First-principles data

1. LiAgCrF6 (C2/c): r2SCAN+U (remark: the magnetic order is undecided) largest atomic moment 2.20 μB, magnetisation 0.22 T, lead of parallel spins over the best other order 0.0 meV per magnetic atom
2. manganese trichloride (C2/m): r2SCAN+U energy of formation -1.2 eV per atom
3. chromium manganese arsenide CrMnAs₂ (P3̄m1): DFT (PBE) volume 16 Å³ per atom
4. rubidium mercury palladium chloride Rb₂HgPdCl₆ (I4/mmm): HSEsol calculated band gap 2.5 eV
5. nickel gallium oxide Ni₂Ga₂O₅ (C2/m): r2SCAN+U energy of formation -1.8 eV per atom
6. barium chromium ruthenium oxide Ba₂CrRuO₆ (P6₃mc): r2SCAN meta-GGA net moment 0.0 μB per atom
7. potassium copper telluride KCuTe₂ (P4/nmm): r2SCAN meta-GGA net moment 0.0 μB per atom
8. alpha-germanium monotelluride: optB88-vdW energy of formation -0.1 eV per atom [experiment: formation enthalpy = -7.8 kcal/mol (298 K)]
9. K3Bi2Br9 (P1): r2SCAN+rVV10 energy of formation -1.3 eV per atom
10. Li₂Rh₄Sn₃ intermetallic (R3̄m): r2SCAN meta-GGA energy of formation -0.5 eV per atom
11. holmium thorium arsenide HoTh₂As₃ (I4/mmm): r2SCAN meta-GGA volume 26 Å³ per atom
12. LiF (Pm-3n): r2SCAN meta-GGA density 1.77 g/cm³, energy above competing phases 76 meV/atom, cohesive energy 4.32 eV/atom [experiment: LiF (Fm-3m): cohesive energy = 854.33 kJ/mol (298.15 K, atomisation enthalpy at 298 K); LiF (cubic, Fm-3m): density = 2.64 g/cm³ (298 K)]
13. BC2P (I-42d): HSE06 hybrid DFT calculated band gap 2.4 eV
14. barium monoferrite (P6̄2m): r2SCAN+U density 4.69 g/cm³, energy above competing phases 6 meV/atom [experiment: BaFe2O4 (hexagonal, P63/mmc): density = 4.78 g/cm³ (298 K, X-ray)]
15. RbTi₃O₅N (C2/m): r2SCAN+rVV10 calculated band gap 2.5 eV
16. sodium praseodymium oxide NaPrO₂ (I4₁/amd): r2SCAN meta-GGA energy of formation -2.8 eV per atom
17. NbV₅Ge₂C (Amm2): r2SCAN meta-GGA energy of formation -0.4 eV per atom
18. CeB₃CN₃ (P6̄2c): DFT (PBE) net moment 0.0 μB per atom
19. CuFeO(PO₄) (C2/c): r2SCAN meta-GGA density 4.35 g/cm³, cohesive energy 5.03 eV/atom
20. europium palladium silicide EuPdSi (P2₁3): r2SCAN meta-GGA calculated band gap 0.0 eV
21. nickel iridium hydride Ni₃IrH (Pm3̄m): r2SCAN meta-GGA volume 10 Å³ per atom
22. titanium iridium hydride Ti₂IrH₂ (I4/mmm): rev-vdW-DF2 energy of formation -0.7 eV per atom
23. Y2InAs (Pmmn): r2SCAN meta-GGA energy of formation -1.2 eV per atom
24. Ni₁₂GeSi₆ (R3̄m): DFT (PBE) volume 13 Å³ per atom